First-principles data

TaCo2B4 in Immm, (001) surface, 6.2 Å film by DFT (PBEsol) => work function φ 5.1 eV
Ag₂ZnAlTe₄ in I-4, #82, Sn on the Al site (Sn_Al), on 1 of 4 sublattice sites by rMS-RPBEl (remark: doubtful: it includes the strain energy of another functional's geometry) => substitution energy 0.3 eV
V$_{2}$OH$_{4}$ in C2/m by r2SCAN meta-GGA => density ρ 4.147 g cm⁻³, average distance from each atom to its closest neighbor 1.793 Å, lattice constant a 5.321 Å, length of lattice vector b 3.068 Å, c 6.235 Å, conventional unit-cell parameter β 106.5 degrees
La$_{2}$AuAl$_{7}$ intermetallic in P4mm, Pb at the Al position (Pb$_\text{Al}$) (site 2 of 5), 1-in-28 replacement by r2SCAN meta-GGA => lattice constant a 4.393 Å, c 11.05 Å, average nearest-neighbor distance at the 5-coordinate dopant site 2.810 Å, change in average atomic volume 1.512 %
Al5P3As2 in C2 by r2SCAN meta-GGA => volume per atom 21 A^3/atom
Ag$_{3}$Cu intermetallic in P4/nmm, (100) face, 7.1 Å thick by r2SCAN meta-GGA => γ$_{surf}$ 1.2 J/m^2
Ru$_{2}$CoPtAl$_{4}$ intermetallic in Cmmm, neutral antisite Pt on the Ru sublattice (Pt$_\text{Ru}$), periodic cell with 32 atoms by r2SCAN meta-GGA => density of states within about 0.4 eV of the Fermi energy 0.267 states/eV per atom, spin polarization near the Fermi level 4.48 %, net spin magnetization integrated over the cell 2.312 Bohr magnetons, maximum atom-resolved spin moment 1.053 Bohr magnetons
MgCd2Hg2O5 in C2/m by MACE-MPA-0 (machine-learned potential) => Debye temperature from elastic wave velocities 261.7 K
RuPtO4 in P21/c by DFT-LDA (remark: doubtful: it includes the strain energy of another functional's geometry) => formation enthalpy -1.2 eV/atom
L12 TiPt$_{3}$ in Pm$\bar{3}$m, Co at the Pt position (Co$_\text{Pt}$), 1-in-24 replacement by vdW-DF-cx => density of states within about 0.4 eV of the Fermi energy 0.603 states/eV per atom
titanium bismuth phosphide Ti$_{6}$Bi$_{2}$P in P$\bar{6}$2m, (10$\bar{1}$0) face, 12.5 Å thick by HSEsol+SOC => calculated VBM–CBM gap 0.0 eV
TaWS$_{3}$Se, P at the S position (P$_\text{S}$) (site 1 of 3) in a sheet, 1-in-18 replacement by DFT (PBEsol) => density of states within about 0.4 eV of the Fermi energy 0.445 states/eV per atom
zirconium nitride Zr$_{3}$N in R$\bar{3}$c by HSE06 hybrid DFT => density of states within about 0.4 eV of the Fermi energy 0.576 states/eV per atom
strontium arsenide Sr$_{2}$As in I4/mmm, Bi at the As position (Bi$_\text{As}$), 1-in-10 replacement by r2SCAN meta-GGA => substitution energy 0.5 eV
Pb4Sn3S5Se2 in Cm, neutral Pb-on-Sn antisite (site 3 of 3), 42-atom cell by HSE06 hybrid DFT => calculated largest spacing between adjacent energy levels near the Fermi level 0.319 eV, calculated energy gap between occupied and unoccupied states 0.319 eV
LaPt intermetallic, (110) slab, thickness t ≈ 13 Å by r2SCAN meta-GGA => work function φ 3.1 eV